Calculated properties

harmonic transition-state theory on RPBE//rev-vdW-DF2 run on surface reaction CO2* → CO* + O* over θ-CuAl2(101) (Al/Cu termination) (remark: the surface itself rearranges) finished: log10 of the forward rate constant in s⁻¹ (200 °C) = 9.0, log10 of the forward rate constant in s⁻¹ (300 °C) = 9.8, log10 of the forward rate constant in s⁻¹ (400 °C) = 10.4, log10 of the backward rate constant in s⁻¹ (300 °C, per site at unit coverages) = 5.0, log10 of the reaction probability per collision from the gas (300 °C) = -7.6
harmonic transition-state theory on optB88-vdW//rev-vdW-DF2 run on the reaction Ru(cod)(CO)3* → Ru(cod)(CO)2* + CO* on Ru(0001) precovered with 10.1 H per nm², 1.59 nm² cell, cod: 1,5-cyclooctadiene (remark: the same calculation in rev-vdW-DF2 missed its lab check on clean surfaces' barriers; a bond is so stretched that an adsorbate may be little more than its pieces; a ligand is bound by another atom than usual; the search may have missed a lower arrangement of the layer; may be too fast, as any rise to the separated fragments isn't counted) finished: log10 of the forward rate constant in s⁻¹ (200 °C) = 12.6, log10 of the forward rate constant in s⁻¹ (300 °C) = 12.6, log10 of the forward rate constant in s⁻¹ (400 °C) = 12.7
harmonic transition-state theory on rev-vdW-DF2 run on surface reaction Mo((CH3)3CN)2Cl2(a) → Mo(CH3C(CH2)(CH3)N)((CH3)3CN)Cl2(a) + H(a) on Mo(110) with a preadsorbed Si density of 11.4 nm⁻², A = 1.75 nm² (remark: this method missed its lab check on clean surfaces' barriers; the surface itself rearranges; an adsorbed state may be short-lived; may be too fast, as any rise to the separated fragments isn't counted) finished: log10 of the forward rate constant in s⁻¹ (200 °C) = -4.8, log10 of the forward rate constant in s⁻¹ (300 °C) = -1.8, log10 of the forward rate constant in s⁻¹ (400 °C) = 0.3
harmonic transition-state theory on rev-vdW-DF2 run on H abstraction from HCOOH* forming HCOO* and H* on Ir(111) functionalized with 1.9 acac per nm², 1.61 nm² cell, acac: acetylacetonate (remark: this method missed its lab check on clean surfaces' barriers) finished: log10 of the forward rate constant in s⁻¹ (200 °C) = 10.5, log10 of the forward rate constant in s⁻¹ (300 °C) = 10.9, log10 of the forward rate constant in s⁻¹ (400 °C) = 11.2, log10 of the backward rate constant in s⁻¹ (300 °C, per site at unit coverages) = 5.3
harmonic transition-state theory on r2SCAN+rVV10//rev-vdW-DF2 run on reaction RuCp2* → Ru(Cp)* + (Cp)* on Al-terminated RuAl(100) precovered with 5.0 C2H5 per nm², A = 1.61 nm² (remark: the same calculation in rev-vdW-DF2 missed its lab check on clean surfaces' barriers; a lower path may have been missed; DFT didn't follow the whole path; may be too fast, as any rise to the separated fragments isn't counted) finished: log10 of the forward rate constant in s⁻¹ (200 °C) = -21.1, log10 of the forward rate constant in s⁻¹ (300 °C) = -15.4, log10 of the forward rate constant in s⁻¹ (400 °C) = -11.4, log10 of the reaction probability per collision from the gas (300 °C, if the layer doesn't block it) = -27.6
harmonic transition-state theory on optB88-vdW//rev-vdW-DF2 run on reaction AlCpCl* → Al(Cp)* + Cl* on Al-terminated NiAl(100) (remark: the same calculation in rev-vdW-DF2 missed its lab check on barriers; an adsorbate's ring lies on the surface, and has nearly left its metal) finished: log10 of the forward rate constant in s⁻¹ (200 °C) = 8.2, log10 of the forward rate constant in s⁻¹ (300 °C) = 9.0, log10 of the forward rate constant in s⁻¹ (400 °C) = 9.6, log10 of the backward rate constant in s⁻¹ (300 °C, per site at unit coverages) = 7.8
harmonic transition-state theory on optB88-vdW//rev-vdW-DF2 run on splitting of SiH2CH3* into co-products CH3* and SiH2* on the (111) face of platinum (remark: the same calculation in rev-vdW-DF2 missed its lab check on barriers; the path may rise further; only an estimate, as no saddle converged; further bonds break past the saddle) finished: log10 of the forward rate constant in s⁻¹ (200 °C) = 11.8, log10 of the forward rate constant in s⁻¹ (300 °C) = 11.9, log10 of the forward rate constant in s⁻¹ (400 °C) = 11.9, log10 of the backward rate constant in s⁻¹ (300 °C, per site at unit coverages) = 7.8
harmonic transition-state theory on RPBE//rev-vdW-DF2 run on the reaction ZrCl4* + AlI2* → AlClI2* + ZrCl3* on Al-terminated D023-ZrAl3(110) (remark: close to its periodic image, so may depend on the cell's size) finished: log10 of the forward rate constant in s⁻¹ (200 °C, per site at unit coverages) = 0.7, log10 of the forward rate constant in s⁻¹ (300 °C, per site at unit coverages) = 2.9, log10 of the forward rate constant in s⁻¹ (400 °C, per site at unit coverages) = 4.5, log10 of the backward rate constant in s⁻¹ (300 °C, per site at unit coverages) = 7.0
harmonic transition-state theory on r2SCAN+rVV10//rev-vdW-DF2 run on the reaction Rh(acac)2* → Rh(CH3C(O)CHC(CH2)O)(acac)* + H* on Rh(100), acac: acetylacetonate (remark: the same calculation in rev-vdW-DF2 missed its lab check on barriers) finished: log10 of the forward rate constant in s⁻¹ (200 °C) = 10.1, log10 of the forward rate constant in s⁻¹ (300 °C) = 10.6, log10 of the forward rate constant in s⁻¹ (400 °C) = 10.9, log10 of the backward rate constant in s⁻¹ (300 °C, per site at unit coverages) = 6.3
harmonic transition-state theory on RPBE//rev-vdW-DF2 run on dissociation of adsorbed SiH3N(CH3)2 into adsorbed SiH2N(CH3)2 and H on CO-precovered Co/Si-terminated CoSi(100) (3.4 CO/nm²), A = 1.17 nm² (remark: an adsorbed state may be short-lived; it may split as it lands; may be too fast, as any rise to the separated fragments isn't counted) finished: log10 of the forward rate constant in s⁻¹ (200 °C) = 12.4, log10 of the forward rate constant in s⁻¹ (300 °C) = 12.6, log10 of the forward rate constant in s⁻¹ (400 °C) = 12.7
harmonic transition-state theory on RPBE//rev-vdW-DF2 run on decomposition of SiH2Cl* into SiHCl* and H* over Si/Ti-terminated TiSi2(131) in the C54 phase (lattice constants ordered a < b < c) finished: log10 of the forward rate constant in s⁻¹ (200 °C) = 10.2, log10 of the forward rate constant in s⁻¹ (300 °C) = 10.8, log10 of the forward rate constant in s⁻¹ (400 °C) = 11.2, log10 of the backward rate constant in s⁻¹ (300 °C, per site at unit coverages) = 9.5
harmonic transition-state theory on rev-vdW-DF2 run on reaction iPr-amd* → CH3CH(CH3)NC(CH2)NCH(CH3)CH3* + H* on Al/Cu-terminated η2-CuAl(001) (axes b < c < a), iPr-amd: N,N'-diisopropylacetamidinate (remark: this method missed its lab check on barriers) finished: log10 of the forward rate constant in s⁻¹ (200 °C) = -0.1, log10 of the forward rate constant in s⁻¹ (300 °C) = 2.2, log10 of the forward rate constant in s⁻¹ (400 °C) = 3.8, log10 of the backward rate constant in s⁻¹ (300 °C, per site at unit coverages) = 5.1
harmonic transition-state theory on rev-vdW-DF2 run on surface reaction Si3H8_ad → SiH3SiH2SiH2_ad + H_ad on Si-terminated TaSi2(10-12) in the presence of 9.2 coadsorbed Cl per nm², A = 1.53 nm² (remark: this method missed its lab check on clean surfaces' barriers; the surface itself rearranges; an adsorbed state may be short-lived; it may split as it lands; the layer has a lower arrangement that the search missed; the layer rearranges into a higher form than its reference, and a lower one may exist; may include a further rebuilding of the surface; the layer is metastable; getting through the layer probably has a higher barrier) finished: log10 of the forward rate constant in s⁻¹ (200 °C) = 1.3, log10 of the forward rate constant in s⁻¹ (300 °C) = 2.9, log10 of the forward rate constant in s⁻¹ (400 °C) = 4.1
harmonic transition-state theory on optB88-vdW//rev-vdW-DF2 run on SiHCl3* → SiHCl2* + Cl* on δ-Ni2Si(100) (b < a < c), Ni-terminated, 13.4 Si nm⁻² precoverage, A = 1.05 nm² (remark: the same calculation in rev-vdW-DF2 missed its lab check on clean surfaces' barriers) finished: log10 of the forward rate constant in s⁻¹ (200 °C) = 6.5, log10 of the forward rate constant in s⁻¹ (300 °C) = 7.5, log10 of the forward rate constant in s⁻¹ (400 °C) = 8.2, log10 of the reaction probability per collision from the gas (300 °C) = -3.7
harmonic transition-state theory on RPBE//rev-vdW-DF2 run on reaction Al(CH3CH(CH2)CH3)(iPr-amd)* → Al(CH3CH(CH2)CH3)* + iPr-amd* on Al-terminated Ni2Al3(10-11), iPr-amd: N,N'-diisopropylacetamidinate finished: log10 of the forward rate constant in s⁻¹ (200 °C) = 6.3, log10 of the forward rate constant in s⁻¹ (300 °C) = 7.8, log10 of the forward rate constant in s⁻¹ (400 °C) = 8.7, log10 of the backward rate constant in s⁻¹ (300 °C, per site at unit coverages) = -1.2